Relaxed structures from a DFT study of N on O's site near the interface of SiO2 on Si3N4

They can include metastable forms and reference structures, such as a clean host or a free molecule. Learned potentials proposed many of the starting structures, and made any amorphous part.

A periodic cell (H11N82O74Si97, charge +1), relaxed in HSE06:
264
Lattice="11.3 0 0 0 11.3 0 0.0291 0.0511 25.4063" pbc="T T T"
O 6.31 10.139 0.134
Si 6.877 8.621 0.24
O 9.019 5.921 0.34
Si 3.239 9.73 0.319
O 10.517 10.587 0.307
N 1.81 6.49 0.356
N 10.731 7.873 0.438
Si 9.648 2.251 0.67
O 5.021 5.909 0.766
N 4.212 8.362 0.807
O 11.111 2.933 0.876
N 1.697 9.275 0.884
Si 1.189 2.027 1.015
Si 6.154 4.788 1.069
N 3.798 11.146 1.094
N 8.326 3.101 1.286
Si 3.497 3.843 1.326
Si 5.529 10.909 1.287
Si 10.02 6.617 1.41
N 6.29 1.036 1.615
O 2.574 2.552 1.667
N 5.108 3.511 1.71
N 9.285 0.875 1.804
N 6.637 7.955 1.821
Si 10.645 11.136 1.866
N 11.216 5.507 1.999
Si 1.536 6.138 1.977
Si 7.798 1.601 2.067
N 0.704 0.891 2.178
N 2.733 4.972 2.34
N 7.131 5.28 2.416
Si 5.048 8.413 2.377
Si 1.32 9.198 2.581
Si 5.537 2.156 2.716
Si 8.055 3.894 2.799
N 11.001 9.784 2.843
N 5.223 10.052 2.8
N 9.159 7.104 2.895
Si 3.776 11.021 2.89
Si 7.404 6.917 2.951
H 10.285 9.075 2.955
N 1.481 7.546 3.084
N 7.095 2.547 3.402
Si 10.992 4.616 3.457
H 3.625 6.893 3.467
N 2.402 10.183 3.515
N 4.326 1.268 3.632
N 0.889 3.42 3.727
N 9.505 3.842 3.74
N 4.412 7.483 3.685
Si 0.728 1.687 3.804
Si 2.391 4.236 3.846
H 9.754 1.873 4.089
N 10.483 1.262 4.421
Si 9.659 6.709 4.533
N 11.167 5.992 4.642
N 6.826 7.369 4.576
N 2.417 5.66 4.734
Si 1.348 6.913 4.73
N 1.972 1.134 4.89
N 3.437 3.519 4.994
Si 3.534 1.856 5.103
N 8.439 5.546 5.106
Si 1.902 10.711 5.099
H 7.421 2.451 5.199
Si 5.244 7.197 5.159
Si 9.033 4.013 5.456
N 0.333 10.4 5.668
Si 10.291 0.297 5.763
N 9.264 7.767 5.844
Si 7.785 6.837 5.919
N 8.064 2.702 5.959
Si 3.31 4.98 5.962
N 4.868 5.657 6.024
N 1.863 7.684 6.222
N 3.07 10.132 6.247
N 8.925 10.672 6.265
H 10.853 4.991 6.366
H 5.55 10.657 6.437
N 5.062 8.263 6.557
N 4.175 1.524 6.689
N 10.175 4.296 6.655
Si 3.356 8.512 6.806
Si 9.292 9.074 6.887
Si 4.276 11.122 6.978
N 10.732 0.843 7.303
N 2.289 5.158 7.379
Si 5.791 5.264 7.436
N 7.002 6.544 7.396
Si 0.351 10.627 7.374
Si 7.467 2.481 7.549
N 6.063 3.534 7.656
Si 1.837 6.78 7.75
N 7.69 9.153 7.729
Si 7.977 10.885 7.734
Si 6.326 8.124 7.848
N 6.794 0.859 7.921
N 10.755 9.273 7.95
N 1.626 0.196 8.143
Si 4.68 2.535 8.091
Si 10.256 3.785 8.243
N 0.591 3.15 8.275
N 3.17 7.68 8.341
Si 0.529 1.486 8.398
N 8.928 2.706 8.502
Si 1.964 4.054 8.635
N 4.208 10.834 8.707
N 3.273 3.081 8.893
N 4.909 5.532 8.862
N 0.587 6.94 8.948
Si 5.661 0.356 9.24
N 8.874 11.145 9.178
Si 0.229 8.592 9.301
Si 2.586 10.961 9.433
Si 4.305 7.005 9.453
N 5.623 8.135 9.47
Si 9.402 1.443 9.568
N 10.224 4.847 9.591
H 5.291 4.973 9.614
N 5.096 1.845 9.717
N 1.678 9.541 9.872
N 11.081 1.255 9.956
H 9.38 4.81 10.141
N 1.717 4.825 10.171
Si 0.249 5.729 10.203
N 6.462 10.631 10.309
Si 3.569 2.288 10.421
N 2.403 0.99 10.672
Si 8.051 11.16 10.665
Si 5.87 9.118 10.85
N 10.891 8.66 10.9
N 8.43 1.558 10.964
H 8.786 7.009 11.045
N 3.882 6.484 11.062
Si 0.645 0.851 11.349
Si 2.932 5.018 11.357
Si 1.158 9.201 11.465
N 3.688 3.478 11.725
N 11.164 6.234 11.845
Si 9.96 7.509 11.772
O 7.045 8.718 11.94
N 4.481 9.148 11.941
N 8.699 10.746 12.232
Si 3.754 7.627 12.343
N 0.929 10.672 12.264
N 2.03 8.009 12.411
Si 9.069 1.162 12.472
N 10.771 1.586 12.57
O 2.237 5.416 12.788
Si 1.146 6.606 12.933
Si 7.435 9.926 12.997
N 6.084 11.049 13.045
O 5.613 4.715 13.105
Si 4.502 3.516 13.283
N 9.57 8.11 13.339
Si 4.605 10.237 13.319
H 10.137 8.928 13.541
O 3.248 11.102 13.518
O 5.368 2.213 13.624
O 8.024 1.645 13.651
N 4.612 7.06 13.843
Si 1.68 10.749 13.778
Si 6.503 1.139 13.949
Si 0.099 1.887 14.097
Si 5.928 5.954 14.077
O 7.393 6.7 14.092
O 1.155 3.098 14.166
O 0.818 6.875 14.515
O 0.926 0.589 14.606
O 3.566 3.748 14.632
Si 8.386 7.933 14.559
O 1.454 9.436 14.662
N 7.558 9.437 14.652
N 4.835 9.578 14.928
O 10.232 2.166 15.162
Si 4.449 7.978 15.3
Si 2.196 3.306 15.395
Si 1.467 8.041 15.449
O 6.409 0.543 15.475
O 6.014 5.225 15.58
Si 6.295 10.207 15.626
O 2.983 7.69 15.882
O 9.076 7.797 16.016
O 2.424 1.901 16.221
O 1.447 4.351 16.441
O 5.514 7.504 16.487
Si 10.229 1.972 16.75
O 10.421 5.798 16.864
Si 6.292 6.15 16.861
O 0.729 8.274 16.861
O 8.785 1.394 17.13
O 0.098 1.001 17.246
O 6.213 9.97 17.246
Si 1.693 0.909 17.315
Si 9.287 6.851 17.297
Si 0.134 4.651 17.387
O 1.95 10.593 17.409
O 10.471 3.365 17.497
O 7.765 6.217 17.472
Si 1.15 9.315 18.044
O 5.429 5.262 18.054
O 4.713 2.709 18.244
Si 8.046 1.662 18.515
O 7.358 3.16 18.462
Si 5.884 3.699 18.634
Si 5.858 10.73 18.628
O 4.39 0.108 18.738
O 2.277 1.552 18.693
O 9.684 7.559 18.702
O 11.042 9.792 18.69
O 6.824 0.695 18.753
O 0.559 5.059 18.872
Si 3.83 1.58 19.077
O 2.016 8.506 19.165
N 5.841 5.098 19.573
Si 9.993 8.916 19.559
O 9.088 1.471 19.706
O 8.572 9.629 19.803
O 6.054 9.826 19.959
O 3.784 6.749 20.096
Si 2.425 7.59 20.442
Si 0.755 5.006 20.468
O 3.985 2.14 20.576
O 1.932 3.912 20.68
Si 4.863 5.841 20.858
O 1.29 6.497 20.855
Si 7.388 9.878 20.894
O 10.665 8.811 21.037
Si 8.992 1.012 21.263
O 10.698 4.566 21.274
Si 3.237 3.317 21.408
O 7.667 0.076 21.505
O 10.245 0.086 21.646
O 4.274 4.551 21.631
O 2.83 8.521 21.703
O 5.831 6.642 21.837
O 9.013 2.448 22.007
O 7.32 8.756 22.05
Si 10.856 9.988 22.169
O 1.12 10.321 22.428
Si 10.108 3.573 22.456
O 2.798 2.614 22.767
O 0.079 2.712 22.942
Si 6.832 7.423 22.859
Si 2.185 9.244 22.993
O 8.071 6.446 23.233
O 10.129 9.445 23.494
Si 1.498 2.999 23.637
O 9.385 4.345 23.682
O 1.495 4.677 23.695
O 1.287 8.164 23.803
O 3.696 6.547 23.991
O 3.242 9.839 24.07
Si 8.352 5.357 24.423
N 6.124 7.781 24.373
Si 2.551 5.535 24.592
H 9.528 1.829 24.701
O 1.592 1.939 24.856
O 6.949 4.748 25.003
Si 4.724 7.163 25.129
Si 9.966 9.265 25.091
O 3.342 4.252 25.185
O 8.448 8.878 25.344
Si 1.085 8.005 25.397

A periodic cell (H11N82O74Si97, net moment 1 μB), relaxed in HSE06:
264
Lattice="11.3 0 0 0 11.3 0 0.0291 0.0511 25.4063" pbc="T T T"
O 6.303 10.156 0.153
Si 6.87 8.638 0.261
Si 3.214 9.733 0.317
O 10.503 10.596 0.323
O 9.003 5.91 0.352
N 1.788 6.478 0.355
N 10.715 7.875 0.439
Si 9.628 2.258 0.694
O 5 5.929 0.8
N 4.19 8.375 0.825
O 11.08 2.951 0.94
N 1.675 9.272 0.884
Si 1.154 2.034 1.058
Si 6.129 4.802 1.087
N 3.774 11.151 1.096
N 8.299 3.103 1.3
Si 3.479 3.842 1.336
Si 5.505 10.919 1.295
Si 10.004 6.62 1.408
N 6.265 1.046 1.629
O 2.554 2.553 1.684
N 5.088 3.522 1.734
N 9.262 0.877 1.826
N 6.626 7.975 1.843
Si 10.621 11.136 1.882
N 11.198 5.514 2.007
Si 1.519 6.14 1.976
Si 7.774 1.605 2.082
N 0.678 0.891 2.212
N 2.711 4.972 2.345
N 7.113 5.289 2.432
Si 5.03 8.426 2.386
Si 1.3 9.199 2.579
Si 5.517 2.164 2.73
Si 8.034 3.9 2.809
N 5.201 10.065 2.811
N 9.147 7.111 2.898
H 10.267 9.065 2.945
N 10.98 9.78 2.854
Si 3.751 11.027 2.89
Si 7.392 6.928 2.959
N 1.469 7.549 3.085
N 7.075 2.553 3.419
Si 10.977 4.62 3.46
H 3.617 6.897 3.474
N 2.379 10.188 3.515
N 4.303 1.273 3.637
N 0.872 3.426 3.743
N 9.489 3.848 3.744
N 4.4 7.492 3.695
Si 0.707 1.694 3.827
Si 2.375 4.24 3.852
H 9.73 1.878 4.104
N 10.463 1.277 4.445
Si 9.65 6.716 4.533
N 11.157 5.996 4.646
N 6.82 7.379 4.583
N 2.409 5.666 4.736
Si 1.339 6.918 4.729
N 1.956 1.14 4.903
N 3.424 3.523 4.997
Si 3.519 1.861 5.107
N 8.432 5.553 5.111
Si 1.889 10.715 5.101
H 7.417 2.459 5.204
Si 5.238 7.203 5.162
Si 9.026 4.021 5.46
N 0.322 10.406 5.672
Si 10.28 0.303 5.777
N 9.259 7.775 5.845
Si 7.781 6.846 5.922
N 8.062 2.708 5.962
Si 3.305 4.986 5.962
N 4.865 5.66 6.02
N 1.854 7.692 6.218
N 3.066 10.136 6.24
N 8.917 10.676 6.272
H 10.838 5.008 6.374
H 5.548 10.664 6.421
N 5.058 8.269 6.556
N 4.173 1.528 6.683
N 10.166 4.306 6.66
Si 3.35 8.518 6.8
Si 9.288 9.079 6.892
Si 4.276 11.125 6.969
N 10.726 0.844 7.315
N 2.282 5.162 7.374
Si 5.79 5.265 7.43
N 6.998 6.549 7.396
Si 0.348 10.632 7.378
Si 7.466 2.483 7.551
N 6.061 3.537 7.65
Si 1.831 6.784 7.744
N 7.688 9.156 7.733
Si 7.974 10.889 7.744
Si 6.322 8.129 7.849
N 6.791 0.864 7.914
N 10.753 9.277 7.948
N 1.626 0.201 8.138
Si 4.675 2.54 8.086
Si 10.251 3.788 8.247
N 0.585 3.151 8.27
N 3.166 7.683 8.328
Si 0.529 1.487 8.407
N 8.926 2.708 8.506
Si 1.957 4.056 8.63
N 4.21 10.837 8.695
N 4.904 5.535 8.848
N 3.265 3.08 8.88
N 0.583 6.942 8.939
Si 5.659 0.363 9.232
N 8.872 11.155 9.183
Si 0.237 8.596 9.296
Si 4.3 7.008 9.44
Si 2.589 10.963 9.427
N 5.618 8.139 9.461
Si 9.406 1.449 9.578
N 10.221 4.852 9.591
H 5.277 4.977 9.606
N 5.092 1.85 9.705
N 1.688 9.541 9.858
N 11.086 1.256 9.964
H 9.379 4.816 10.145
N 1.71 4.824 10.162
Si 0.248 5.733 10.202
N 6.464 10.641 10.294
Si 3.563 2.288 10.413
N 2.405 0.986 10.662
Si 8.048 11.172 10.673
Si 5.871 9.13 10.84
N 10.905 8.672 10.888
N 8.44 1.567 10.975
N 3.868 6.482 11.032
H 8.8 7.029 11.038
Si 2.929 5.013 11.347
Si 0.65 0.847 11.363
Si 1.175 9.2 11.457
N 3.672 3.468 11.708
N 11.17 6.244 11.837
Si 9.974 7.529 11.765
O 7.053 8.735 11.915
N 4.477 9.158 11.91
N 8.706 10.748 12.226
Si 3.768 7.625 12.314
N 0.952 10.665 12.266
N 2.041 8.005 12.392
Si 9.083 1.16 12.485
N 10.789 1.58 12.584
O 2.236 5.411 12.775
O 5.61 4.727 12.943
Si 1.156 6.609 12.928
Si 7.443 9.926 12.995
N 6.093 11.05 13.028
Si 4.53 3.525 13.252
N 9.61 8.157 13.315
Si 4.618 10.228 13.309
H 10.179 8.971 13.515
O 3.271 11.109 13.507
O 5.409 2.229 13.59
O 8.041 1.628 13.665
N 4.659 7.042 13.753
Si 1.711 10.736 13.785
Si 6.01 5.953 13.921
O 7.458 6.741 13.901
Si 6.511 1.133 13.95
Si 0.123 1.871 14.12
O 1.191 3.07 14.185
O 0.84 6.878 14.507
Si 8.416 7.934 14.519
O 0.938 0.56 14.61
O 3.599 3.731 14.609
N 7.571 9.432 14.644
O 1.521 9.418 14.666
N 4.852 9.535 14.892
O 10.258 2.144 15.181
Si 4.518 7.91 15.242
O 6.194 5.158 15.335
Si 2.245 3.279 15.411
Si 1.532 8.017 15.45
O 6.396 0.518 15.463
Si 6.288 10.18 15.624
O 3.049 7.622 15.825
O 9.126 7.762 15.957
O 2.445 1.866 16.234
O 5.627 7.392 16.334
O 1.513 4.338 16.45
Si 6.34 5.972 16.719
Si 10.251 1.96 16.777
O 10.505 5.792 16.834
O 0.821 8.243 16.872
O 8.791 1.437 17.145
Si 9.31 6.797 17.237
O 6.155 9.945 17.234
O 0.117 0.969 17.257
O 7.831 6.115 17.334
Si 1.717 0.891 17.359
Si 0.193 4.642 17.39
O 10.54 3.354 17.502
O 1.982 10.569 17.468
O 5.5 5.125 17.773
Si 1.218 9.258 18.086
O 4.708 2.741 18.338
O 7.297 3.186 18.447
Si 7.996 1.731 18.507
Si 5.844 10.736 18.62
O 6.857 0.655 18.713
O 2.285 1.556 18.725
Si 5.836 3.846 18.693
O 9.673 7.52 18.655
O 11.095 9.709 18.722
O 4.393 0.132 18.778
O 0.583 5.05 18.887
Si 3.847 1.618 19.125
O 2.09 8.415 19.185
Si 9.989 8.853 19.544
O 9.052 1.502 19.699
O 8.572 9.577 19.784
O 6.047 9.805 19.936
N 5.864 4.649 20.188
O 3.812 6.584 20.215
Si 0.74 4.969 20.488
Si 2.483 7.489 20.473
O 3.945 2.117 20.658
O 1.871 3.838 20.726
O 1.289 6.452 20.893
Si 7.38 9.844 20.863
O 10.622 8.759 21.048
Si 4.841 5.665 21.085
Si 8.968 0.996 21.233
O 10.664 4.541 21.282
Si 3.159 3.25 21.498
O 7.662 11.336 21.483
O 10.232 0.064 21.608
O 2.845 8.469 21.72
O 4.06 4.524 21.947
O 8.971 2.409 22.026
O 5.721 6.642 22.002
O 7.291 8.734 22.037
Si 10.834 9.965 22.142
O 1.106 10.28 22.392
Si 10.044 3.556 22.453
O 2.671 2.473 22.803
Si 6.799 7.432 22.89
O 11.291 2.698 22.999
Si 2.174 9.215 22.975
O 8.058 6.477 23.268
O 10.12 9.463 23.499
Si 1.418 2.953 23.672
O 9.322 4.337 23.679
O 1.468 4.631 23.74
O 1.266 8.153 23.802
O 3.675 6.555 24.024
O 3.213 9.828 24.071
Si 8.321 5.365 24.429
N 6.115 7.8 24.415
Si 2.54 5.514 24.593
H 9.529 1.833 24.727
O 1.513 1.907 24.906
O 6.918 4.762 25.024
Si 4.708 7.175 25.149
Si 9.958 9.276 25.091
O 3.35 4.246 25.196
Si 1.07 7.997 25.393
O 8.441 8.899 25.371

A periodic cell (H11N82O74Si97, charge -1), relaxed in HSE06:
264
Lattice="11.3 0 0 0 11.3 0 0.0291 0.0511 25.4063" pbc="T T T"
O 8.54 8.934 0.12
N 1.898 6.45 0.202
O 6.397 10.198 0.162
O 9.064 5.964 0.328
Si 6.991 8.691 0.302
Si 3.275 9.785 0.307
O 10.65 10.635 0.277
N 10.817 7.891 0.428
Si 9.699 2.253 0.621
O 11.165 2.916 0.805
N 1.755 9.27 0.849
Si 1.252 2.02 0.913
O 5.12 6.027 0.863
N 4.303 8.491 0.88
Si 6.207 4.853 1.071
N 3.84 11.2 1.09
Si 3.576 3.913 1.164
N 8.399 3.119 1.262
Si 5.573 10.964 1.284
Si 10.089 6.642 1.384
O 2.641 2.617 1.468
N 6.333 1.098 1.583
N 5.162 3.572 1.684
N 9.339 0.882 1.78
Si 1.615 6.122 1.816
Si 10.725 11.165 1.839
N 6.716 8.043 1.892
Si 7.852 1.627 2.04
N 11.277 5.518 1.957
N 0.781 0.931 2.15
N 2.806 4.98 2.252
N 7.21 5.312 2.413
Si 5.13 8.516 2.428
Si 1.379 9.191 2.532
Si 5.582 2.221 2.678
Si 8.127 3.917 2.765
N 11.068 9.809 2.82
N 5.289 10.157 2.835
N 9.229 7.114 2.902
H 10.344 9.105 2.914
Si 3.812 11.076 2.871
Si 7.472 6.945 2.958
N 1.546 7.538 3.014
N 7.151 2.584 3.377
Si 11.067 4.633 3.411
H 3.628 7.061 3.464
N 2.448 10.197 3.488
N 4.351 1.336 3.595
N 0.971 3.439 3.675
N 9.575 3.858 3.714
N 4.464 7.567 3.711
Si 0.788 1.713 3.764
Si 2.482 4.261 3.761
H 9.801 1.85 4.033
N 10.545 1.285 4.411
Si 9.72 6.703 4.531
N 11.23 5.99 4.623
N 6.876 7.358 4.596
N 2.494 5.677 4.67
Si 1.407 6.915 4.654
N 2.013 1.143 4.874
N 3.483 3.538 4.963
Si 3.571 1.878 5.077
N 8.506 5.538 5.122
Si 1.934 10.718 5.067
H 7.449 2.47 5.174
Si 5.287 7.208 5.162
Si 9.092 3.995 5.422
Si 10.329 0.31 5.747
N 0.366 10.411 5.657
N 8.093 2.704 5.94
Si 3.336 4.989 5.925
Si 7.836 6.822 5.928
N 9.313 7.759 5.852
N 4.895 5.668 6.023
N 1.905 7.675 6.178
N 3.086 10.133 6.238
H 10.954 4.899 6.326
N 8.957 10.678 6.257
H 5.558 10.665 6.443
N 10.249 4.231 6.616
N 5.095 8.268 6.566
N 4.192 1.532 6.677
Si 3.382 8.51 6.786
Si 9.323 9.077 6.878
Si 4.279 11.129 6.972
N 10.757 0.841 7.3
N 2.294 5.151 7.34
Si 5.814 5.264 7.43
N 7.034 6.538 7.402
Si 0.38 10.627 7.36
Si 7.489 2.477 7.527
N 6.085 3.531 7.648
Si 1.848 6.779 7.709
N 7.716 9.151 7.72
Si 8.001 10.884 7.727
Si 6.35 8.12 7.85
N 6.813 0.855 7.913
N 10.782 9.28 7.944
Si 4.698 2.535 8.084
N 1.638 0.187 8.156
Si 10.284 3.763 8.219
N 0.617 3.131 8.287
N 3.18 7.671 8.32
Si 0.54 1.471 8.418
N 8.945 2.696 8.493
Si 1.984 4.053 8.611
N 4.212 10.834 8.702
N 3.292 3.082 8.885
N 4.922 5.527 8.851
N 0.6 6.943 8.919
Si 5.67 0.349 9.231
N 8.882 11.137 9.182
Si 0.246 8.589 9.298
Si 4.307 6.996 9.445
Si 2.593 10.95 9.446
N 10.239 4.845 9.548
N 5.628 8.126 9.467
Si 9.398 1.44 9.579
H 5.298 4.968 9.607
N 5.105 1.838 9.708
N 1.691 9.527 9.883
N 11.078 1.255 9.975
N 1.728 4.829 10.142
H 9.376 4.851 10.069
Si 0.259 5.729 10.17
N 6.457 10.616 10.301
Si 3.569 2.274 10.413
N 2.403 0.979 10.676
Si 8.044 11.142 10.667
N 10.893 8.646 10.897
Si 5.859 9.104 10.857
N 8.413 1.543 10.963
H 8.789 7.001 11.01
N 3.88 6.462 11.053
Si 2.932 4.996 11.346
Si 0.62 0.848 11.384
Si 1.159 9.188 11.474
N 3.658 3.445 11.723
N 11.161 6.217 11.81
Si 9.951 7.49 11.765
O 7.044 8.695 11.927
N 4.472 9.107 11.95
N 8.668 10.73 12.239
N 0.91 10.664 12.267
Si 3.752 7.582 12.362
N 2.022 7.985 12.414
Si 9.026 1.147 12.486
N 10.722 1.57 12.611
O 2.22 5.387 12.769
Si 1.13 6.577 12.917
Si 7.417 9.887 13.01
O 5.536 4.652 13.131
N 6.048 10.997 13.052
Si 4.433 3.454 13.314
N 9.528 8.04 13.341
Si 4.579 10.169 13.356
O 7.958 1.627 13.637
O 5.296 2.141 13.636
H 10.14 8.804 13.615
O 3.199 11.002 13.576
Si 1.613 10.715 13.812
N 4.57 6.999 13.857
Si 6.452 1.089 13.964
Si 5.877 5.874 14.13
O 7.338 6.63 14.067
Si 11.291 1.874 14.175
O 0.979 3.142 14.254
O 0.762 6.829 14.485
O 0.873 0.582 14.613
O 3.454 3.632 14.63
Si 8.33 7.845 14.567
O 1.28 9.394 14.651
N 7.54 9.376 14.652
N 4.831 9.493 14.945
O 10.098 2.093 15.234
Si 4.416 7.895 15.339
Si 1.384 7.998 15.441
O 6.399 0.472 15.477
Si 2.072 3.328 15.451
O 5.947 5.124 15.59
Si 6.279 10.135 15.648
O 2.908 7.697 15.841
O 9.003 7.698 16.023
O 2.115 1.932 16.311
O 1.495 4.524 16.424
O 5.412 7.347 16.523
Si 10.073 2.051 16.853
O 10.323 5.722 16.909
O 0.654 8.162 16.862
Si 6.114 5.931 16.994
Si 1.399 0.842 17.344
O 11.077 0.857 17.287
O 8.529 2.039 17.288
Si 9.151 6.752 17.328
O 6.185 9.899 17.254
O 1.74 10.531 17.329
Si 0.192 4.724 17.418
O 10.764 3.312 17.535
O 7.66 6.101 17.465
Si 1.061 9.223 18.041
O 5.357 5.181 18.195
O 4.388 2.733 18.381
O 4.269 0.059 18.579
O 6.729 0.726 18.601
Si 5.772 10.761 18.578
O 2.03 1.373 18.726
Si 7.737 1.943 18.699
O 9.547 7.489 18.729
O 10.953 9.673 18.695
O 0.591 5.181 18.889
Si 3.608 1.465 19.064
O 6.876 3.256 19.112
Si 5.334 3.842 19.13
O 1.989 8.453 19.139
Si 9.889 8.843 19.585
O 8.881 1.534 19.753
O 8.483 9.587 19.822
O 5.968 9.914 19.949
O 3.777 6.763 20.329
Si 0.782 5.018 20.49
Si 2.402 7.606 20.482
O 3.674 1.778 20.628
O 1.921 3.885 20.65
N 4.669 4.21 20.689
O 1.242 6.532 20.907
Si 7.29 9.87 20.893
O 10.588 8.794 21.061
Si 8.9 1.019 21.285
Si 3.296 3.247 21.28
O 10.704 4.552 21.268
Si 4.438 5.757 21.448
O 7.598 0.046 21.551
O 10.165 0.074 21.583
O 2.761 8.661 21.663
O 7.18 8.701 22.005
O 9.004 2.428 22.078
O 5.761 6.475 22.055
Si 10.798 10.006 22.155
O 1.046 10.399 22.436
Si 10.139 3.548 22.456
O 3.336 5.265 22.537
O 2.881 2.683 22.742
O 0.113 2.659 22.874
Si 6.801 7.386 22.907
Si 2.155 9.348 22.98
O 8.113 6.471 23.224
O 10.077 9.484 23.501
Si 1.536 2.951 23.589
O 9.433 4.349 23.689
O 1.262 8.248 23.758
O 1.44 4.542 23.943
O 3.794 6.89 24.099
O 3.235 9.921 24.062
Si 2.791 5.521 24.193
Si 8.405 5.383 24.408
N 6.263 7.825 24.474
H 9.534 1.815 24.665
O 1.603 1.81 24.764
O 3.649 4.385 25.034
O 6.996 4.793 25.01
Si 10.065 9.302 25.105
Si 4.822 7.288 25.239
Si 1.176 7.966 25.341
